DFT results

GGA-PBEsol run on Ba₂LaRuO₆ [P1̄], point defect Lu_Ba, 1 in 6 (remark: not the ground state) finished: substitutional energy = -0.50 eV
r2SCAN-L run on LaTaSi₃ [P6₃/mmc] (remark: doubtful: it includes the strain energy of another functional's geometry) finished: formation energy = -0.58 eV atom⁻¹
PET-OMAD-S (machine-learned potential) run on Nb₂ZrVB₃ [Cm] finished: G_H = 106.0 GPa, E_Hill = 262.4 GPa, largest normal-mode wavenumber at the simulation cell's Brillouin-zone center = 655.2 cm^-1, E_mix (ref. Nb₂V₂B₃ and Nb₂Zr₂B₃, both C2/m) = 31.72 meV atom⁻¹, isotropic Poisson ratio (VRH) = 0.238, speed of sound (longitudinal, polycrystalline) = 6.941 km s⁻¹
HSE12s run on Ba₃Pd₂Ge₄ [C2/m], (110) surface plane, 15.9 Å film finished: calculated band-gap energy = 0.00 eV
TPSS run on TiTa2NbC3 [R3m], neutral Ti-on-Ta antisite (site 1 of 2), 28-atom cell, from the pure elements (remark: doubtful: it includes the strain energy of another functional's geometry) finished: formation energy E_f = -0.62 eV
r²SCAN run on TiW2NbO8 [Cmm2], (010) surface, 3.4 Å film finished: calculated band-gap energy = 0.00 eV
r²SCAN run on LaCoAl [Pbcm] finished: formation energy = -0.27 eV atom⁻¹
GGA-PBEsol run on La₂Pt₃AgSi₄ [P4̄m2], neutral point defect Si_Pt (5-fold site), 40-atom cell, from the pure elements finished: formation energy E_f = 1.71 eV